First-principles data

optB88-vdW gives Pb<sub>4</sub>SnSSe<sub>4</sub> (space group C2/m, monoclinic) (remark: doubtful) an effective mass of electrons of 0.12 mₑ.

r2SCAN gives a Bi-on-As substitution (site 3 of 3) in Ga<sub>7</sub>P<sub>2</sub>As<sub>5</sub> (space group I-4m2, tetragonal) (1/10 substitution) an a of 3.997 Å, a lattice constant c of 39.55 Å, an avg. dopant–NN distance (4 neighbors) of 2.631 Å and a relative change in mean atomic volume of 2.540 %.

LDA predicts that a neutral vacancy on the N sublattice (site 2 of 2) in Y<sub>3</sub>Zr<sub>2</sub>N<sub>4</sub> (space group P-3m1, trigonal) (36-atom supercell, referenced to the pure elements) (remark: doubtful: it includes the strain energy of another functional's geometry) has an E<sub>f</sub> of 4.26 eV.

r2SCAN gives the (010) face of MnAlB (space group C2/m, monoclinic) (film thickness 5.8 Å) a mean NN distance of 1.971 Å, a slab thickness between the outermost nuclei of 4.712 Å and a shortest interatomic contact of 1.613 Å.

optB86b-vdW gives Be substituting for Al (site 3 of 3) in Al6As5Sb (space group P-4m2) (1 in 12) (remark: doubtful: it includes the strain energy of another functional's geometry) a substitutional energy of 0.75 eV.

PBEsol predicts that the (100) surface of MnN (space group I4/m) (11.1 Å film) has a γ<sub>surf</sub> of 1.40 J m⁻².

PBEsol gives the (10-11) face of Co<sub>3</sub>Cu<sub>2</sub> (space group R-3m, rhombohedral) (film thickness 8.5 Å) a magnetic moment of 1.00 Bohr magnetons per atom.

HSE06 gives the (001) face of NaO<sub>4</sub>I (space group C2/c, monoclinic) (film thickness 8.8 Å) an electron affinity of 5.45 eV.

PET-OMat-S (machine-learned potential) predicts that AgSn<sub>2</sub>As<sub>3</sub> (space group Cc, monoclinic) has an average volume per atom of 29.0 Å³ per atom.

r2SCAN predicts that the (100) face of Pt<sub>2</sub>Au<sub>3</sub>Ag<sub>2</sub> (space group C2/m, monoclinic) (film thickness 9.5 Å) has a γ<sub>surf</sub> of 1.32 J m⁻².

PBEsol gives the (110) face of ordered Rb<sub>0.2</sub>K<sub>0.8</sub>F (space group C2/m, monoclinic) (film thickness 10.8 Å) an ionization potential (IP) of 5.39 eV.

PBEsol predicts that a W-on-Zr substitution in WC-type ZrTe (1/18 substitution) has a density of states within about 0.4 eV of the Fermi energy of 0.391 states/eV per atom.

BLYP gives neutral antisite Ni on the Cu sublattice (next to 4 Al, 6 Cu and 2 Ni) in NiCu<sub>5</sub>Al<sub>2</sub> (space group P4/mmm, tetragonal) (32-atom supercell, referenced to the pure elements) (remark: doubtful: it includes the strain energy of another functional's geometry) an E<sub>f</sub> of -0.40 eV.

PBEsol predicts that Gd2ZrO5 (space group Cmcm) has a directional harmonic mean hole mass ⟨1/m<sub>h</sub>*⟩⁻¹ of 1.671 mₑ, a Voigt–Reuss–Hill shear modulus of 42.82 GPa, a Young's modulus E in the Hill approximation of 116.9 GPa, a maximum local spin moment of 6.833 Bohr magnetons, a ν<sub>VRH</sub> of 0.365 and an aggregate compressional wave velocity V<sub>P</sub> of 5.629 km/s.

r2SCAN predicts that the (001) face of LaAsP (space group P2<sub>1</sub>/c, monoclinic) (film thickness 10.1 Å) has an electron affinity of 3.17 eV.

HISS gives InCu<sub>3</sub>Au<sub>4</sub>Sn<sub>4</sub> (space group C2/m, monoclinic) a calculated bandgap of 0.00 eV.

HSE06 predicts that a (11-20) film of ZnSnSbBi (about 9 Å thick (on the ordered crystal's own axes), with As for the outermost Bi) has a calculated smallest valence-to-conduction band gap at the same k-point of 0.754 eV.

vdW-DF-C09 predicts that Au substituting for Co (next to 9 Co, 1 Fe and 2 Ni) in FeCo7Ni2 (space group P-1) (1 in 21) has a density of states within about 0.4 eV of the Fermi energy of 1.129 states/eV per atom, a spin polarization near E<sub>F</sub> of -58.89 %, a net magnetic moment of the simulation cell (spin only) of 43.92 Bohr magnetons and a maximum local spin moment of 2.614 Bohr magnetons.

PBEsol predicts that a (110) thin film of Pd<sub>4</sub>AuCu (roughly 12 angstroms thick) has an electron work function of 5.28 eV.

PBEsol predicts that the (10-10) face of YbZnSn (space group P6<sub>3</sub>mc, hexagonal) (film thickness 15.9 Å) has a γ<sub>surf</sub> of 1.30 J m⁻².

EAM (force field) predicts that the (101) face of WMo<sub>6</sub> (space group I4/mmm, tetragonal) (film thickness 9.3 Å) has a γ<sub>surf</sub> of 2.59 J m⁻².

LDA gives an In-on-Si substitution (site 4 of 9) in ordered Ge<sub>2.5</sub>Si<sub>4.5</sub>C (space group Pm, monoclinic) (1/18 substitution) (remark: doubtful: it includes the strain energy of another functional's geometry) a substitutional energy of 1.17 eV.

SevenNet-l3i5 (machine-learned potential) gives BaIr<sub>4</sub>Si<sub>4</sub> (space group I4/m, tetragonal) a Voigt–Reuss–Hill shear modulus of 44.70 GPa, a Young's modulus E in the Hill approximation of 121.8 GPa, an elastic constant C<sub>11</sub> of 190.7 GPa, an elastic constant C<sub>12</sub> of 140.7 GPa, an elastic constant C<sub>13</sub> of 116.0 GPa and an elastic constant C<sub>33</sub> of 201.3 GPa.

HSE06 gives a neutral vacancy on the O sublattice (4-fold site) in Cs<sub>2</sub>U<sub>2</sub>O<sub>7</sub> (space group C2/m, monoclinic) (cell size N<sub>atoms</sub> = 33) a calculated energy gap between occupied and unoccupied states of 0.527 eV and a net magnetic moment of the simulation cell (spin only) of 2 Bohr magnetons.

PBEsol+DMFT predicts that the (10-11) surface of KRuO3 (space group R-3m) (8.9 Å film) has a largest local d moment surviving at long times in the paramagnet of 0.457 Bohr magnetons, a max. d-shell μ<sub>inst</sub> of 1.629 Bohr magnetons and a ratio of the quasiparticle effective mass to the band mass of 1.400.

EAM (force field) predicts that TaPt<sub>4</sub> (space group I4/m, tetragonal) has an elastic constant C<sub>44</sub> of 54.84 GPa, a highest phonon frequency at q = 0 for the cell used in the calculation of 143.9 cm-1, a ν<sub>VRH</sub> of 0.437, an aggregate compressional wave velocity V<sub>P</sub> of 3.444 km/s, a transverse acoustic velocity v<sub>T</sub> in polycrystalline form of 1.149 km/s and a Θ<sub>D</sub> (elastic) of 155.5 K.

HSE06 gives InGaSe2 (space group P-1) a directional harmonic mean hole mass ⟨1/m<sub>h</sub>*⟩⁻¹ of 0.280 mₑ.

BEEF-vdW predicts that a Pb-on-Al substitution in Mn<sub>2</sub>CoAl (space group F-43m, cubic) (1/8 substitution) (remark: doubtful: it includes the strain energy of another functional's geometry) has a substitutional energy of 2.32 eV.

PBEsol gives Ir substituting for Pt in A15 Mo3Pt (space group Pm-3n) (12.5% Ir) (remark: doubtful) a density of states within about 0.4 eV of the Fermi energy of 1.010 states/eV per atom.

WC gives a neutral N interstitial in NaBa<sub>4</sub>B<sub>3</sub>N<sub>6</sub> (space group Im-3m, cubic) (28-atom supercell, referenced to the pure elements) (remark: doubtful: it includes the strain energy of another functional's geometry) an E<sub>f</sub> of 1.76 eV.

r2SCAN+rVV10 predicts that a Sn-on-Mg substitution (site 1 of 2) in Mg<sub>2</sub>ZrFeRh<sub>4</sub> (space group P4/mmm, tetragonal) (1/8 substitution) (remark: doubtful: it includes the strain energy of another functional's geometry) has a substitutional energy of -0.23 eV.

HSEsol predicts that the (010) face of Zr<sub>4</sub>BTe<sub>4</sub> (space group C2/m, monoclinic) (film thickness 5.6 Å) has a density of states within about 0.2 eV of the Fermi energy of 0.273 states/eV per atom.